{"formula": "amorphous SiO2 surface with a coverage of 4.1 OH/nm²", "case": "etch step (*O)Si(OH)3 + H3PO4(g) → *OH + Si(OH)3(OPO(OH)2)(g) (H3PO4 breaking the last Si-O back bond; once the site has reacted with 2 H2O), Si center with Si-O distances of 1.61, 1.61, 1.63 and 1.65 Å before reaction, 1.63 Å bond cleaved, 1.45 nm² simulation cell", "xc": "r2SCAN+rVV10", "remark": "not checked against measurements; one patch of a glass that a learned potential made; one site of one small amorphous model; the surface is metastable, as it has a lower form", "reactant adsorption energy (negative if bound) [eV]": -1.69, "ΔE_rxn with reactants and products at infinite separation [eV]": 0.38, "final-state energy relative to the separated reactants (products still adsorbed) [eV]": -0.82, "E_des of the gaseous product [eV]": 1.20}
{"formula": "Br-terminated Si(001)-(2×1) except at the reaction site", "case": "reaction B2H6(g) → BH3* + BH3(g) (dissociative adsorption) at the two atoms of one dimer (bare Si and bare Si), A = 2.36 nm² per surface cell", "xc": "rev-vdW-DF2//r2SCAN+rVV10", "remark": "not checked against measurements", "adsorption energy before reaction (negative if bound) [eV]": -0.43, "energy of the separated products relative to the separated reactants [eV]": -0.01}
{"formula": "clean Ge(001)-2×1 at an in-plane strain of +1.5%", "case": "reaction SiHCl3(g) → SiHCl2* + Cl* (dissociative adsorption; the two halves go to facing atoms of two dimer rows) at whichever two nearby dimer atoms give the lowest path (bare Ge and bare Ge), A = 2.64 nm² per surface cell", "xc": "HSE06-D3(BJ)//r2SCAN+rVV10", "remark": "not checked against measurements", "adsorption energy before reaction (negative if bound) [eV]": -0.68, "energy of the product relative to the separated reactants [eV]": -1.43, "product energy referenced to the separated reactants, at the energetically preferred site found [eV]": -1.84}
{"formula": "bare Si(001)-2×1 surface", "case": "reaction SiHCl3(g) → SiCl3* + H* (dissociative adsorption) at the two atoms of one dimer (bare Ge and bare Ge), A = 2.36 nm² per surface cell", "xc": "r2SCAN+rVV10", "remark": "not checked against measurements", "adsorption energy before reaction (negative if bound) [eV]": -0.46, "energy of the product relative to the separated reactants [eV]": -1.86}